Within r²SCAN+rVV10, the reaction O-H* + BCl3 + NMe3 → O-BCl2* + NMe3·HCl (first ligand exchange) on low-cristobalite SiO₂(101) carrying 4.9 single (Q³) SiOH groups per 100 Å² (simulation box cross-sectional area: 1.63 nm2) (remark: other bonds change too) is found to have a highest occupied level of the slab (after the step, with any gaseous product gone, relative to vacuum) of -8.15 eV, a lowest unoccupied level of the slab (after the step, with any gaseous product gone, relative to vacuum) of -1.59 eV and a change in the cell's outward dipole (after the step, with any gaseous product gone, from the surface before the step) of 0.02 e Å.
The etch step *AlF2 + *O + HF(g) + H2O(g) → *AlF2-F + *O-H + H2O(g) (HF splitting its H-F bond over AlF2 and O, with H2O as the proton's relay) on fluorinated α-Al2O3(0001), with 5.1 terminal F and 5.1 bridging F per nm² (1.37 nm² cell) was studied in r²SCAN+rVV10, where its highest occupied level of the slab (before the step, relative to vacuum) equals -10.29 eV and its lowest unoccupied level of the slab (before the step, relative to vacuum) equals -3.76 eV.
Within r²SCAN+rVV10, the etch step (*Si)2(*SiH)Si• + HF(g) → (*Si)2(*SiH)SiF + H(g) (the dangling bond taking F from HF) on H/Si(100)-(2×1) with H-Si-Si-H dimers (simulation box with 1.18 nm² in-plane area) (remark: its k-points omit Γ, so the gap may be too wide) is found to have a highest occupied level of the slab (before the step, relative to vacuum) of -5.11 eV, a lowest unoccupied level of the slab (before the step, relative to vacuum) of -3.98 eV, a highest occupied level of the slab (after the step, with any gaseous product gone, relative to vacuum) of -5.44 eV and a lowest unoccupied level of the slab (after the step, with any gaseous product gone, relative to vacuum) of -3.79 eV.
Within r²SCAN+rVV10, the reaction N-H* + ScCp3 → N-Sc(C5H5)2* + CpH (first ligand exchange) on β-Si3N4(0001) with 6.0 NH2 and 6.0 NH per nm² (1.50 nm² cell) is found to have a highest occupied level of the slab (before the step, relative to vacuum) of -4.24 eV, a lowest unoccupied level of the slab (before the step, relative to vacuum) of -0.54 eV, a highest occupied level of the slab (after the step, with any gaseous product gone, relative to vacuum) of -4.31 eV and a lowest unoccupied level of the slab (after the step, with any gaseous product gone, relative to vacuum) of -2.06 eV.
Within r²SCAN+rVV10, the etch step (*Ge)Ge(OH)3 + HF(g) → *GeH + GeF(OH)3(g) (HF breaking the last Ge-Ge back bond; once the site has reacted with 2 H2O) on H/Ge(100)-(2×1) with H-Ge-Ge-H dimers (simulation box with 1.28 nm² in-plane area) (remark: its k-points omit Γ, so the gap may be too wide; may include the relief of strain in an etched pit) is found to have a highest occupied level of the slab (after the step, with any gaseous product gone, relative to vacuum) of -4.94 eV and a lowest unoccupied level of the slab (after the step, with any gaseous product gone, relative to vacuum) of -3.44 eV.
The etch step (*N)(*O)2Si(NH2) + HF(g) + HF(g) → (*N)(*O)2SiF + HF(g) + NH3(g) (HF replacing NH2, with a second HF as the proton's relay) on amorphous Si2N2O with 1.7 NH2, 3.4 OH and 3.4 NH per nm² (at the Si that starts bonded to O at 1.63, O at 1.64, N at 1.71 and N at 1.72 Å, whose 1.71 Å bond breaks, 1.18 nm² cell) was studied in r²SCAN+rVV10 (remark: one patch of a glass that a learned potential made; one site of one small amorphous model; the surface is metastable, as it has a lower form), where its highest occupied level of the slab (before the step, relative to vacuum) equals -5.58 eV and its lowest unoccupied level of the slab (before the step, relative to vacuum) equals -1.15 eV.
The etch step CH2F2(g) → CH2F (on 1 O and 1 Sn) + F (on 1 Sn) (CH2F2 breaking its C-F bond) on clean rutile-type SnO₂(110) (simulation box with 1.29 nm² in-plane area) was studied in r²SCAN+rVV10 (remark: sensitive to the slab's thickness), where its highest occupied level of the slab (before the step, relative to vacuum) equals -7.83 eV, its lowest unoccupied level of the slab (before the step, relative to vacuum) equals -6.43 eV and its change in the cell's outward dipole (at the transition state, from the surface before the step) equals 0.32 e Å.